Formula & Symmetry & Method & Result \\
\hline
MnNi12Zn3 & P4/mmm & r2SCAN & saturation magnetization 0.61 T; spin polarization at E$_F$ -46 % \\
FrNpTe2 & P63/mmc & r2SCAN+rVV10 & saturation magnetization 0.28 T \\
YMoFe & R-3m & r2SCAN & saturation magnetization 0.24 T; spin polarization at E$_F$ 0.0 % \\
La$_2$SnSi & Amm2 & r2SCAN & saturation magnetization 0.015 T; spin polarization at E$_F$ -9 % \\
La$_5$Mg$_3$ & Cmmm & r2SCAN & saturation magnetization 0.066 T; spin polarization at E$_F$ 7 % \\
Sr$_3$Zn & Pnma & r2SCAN & saturation magnetization 0.012 T; spin polarization at E$_F$ -15 % \\
Y$_3$AgAl$_3$ & C2/m & r2SCAN & saturation magnetization 0.041 T; spin polarization at E$_F$ 14 % \\
BaCa4 & Immm & r2SCAN & saturation magnetization 0.013 T; spin polarization at E$_F$ 40 % \\
SrCu(SeO$_4$)$_2$ & P-1 & r2SCAN+U & saturation magnetization 0.076 T \\
Y$_5$Pd$_2$Zn & I4/mcm & r2SCAN & saturation magnetization 0.041 T; spin polarization at E$_F$ 2 % \\
Cs$_2$BaV$_3$F$_{12}$ & C2/m & r2SCAN+U & saturation magnetization 0.27 T; spin polarization at E$_F$ 100 % \\
Ca$_2$ScMoO$_6$ & P2$_1$/c & r2SCAN+U & saturation magnetization 0.097 T \\
Y$_3$Ni$_8$Pd & R3m & r2SCAN & saturation magnetization 0.12 T; spin polarization at E$_F$ -48 % \\
LiPbPuCl6 & P-31c & r2SCAN+U & saturation magnetization 0.23 T \\
SrAgMnCl$_6$ & P-31c & r2SCAN+U+rVV10 & saturation magnetization 0.21 T; spin polarization at E$_F$ 100 % \\
FeRhIr4 & Pmmm & r2SCAN & saturation magnetization 0.35 T; spin polarization at E$_F$ -4 % \\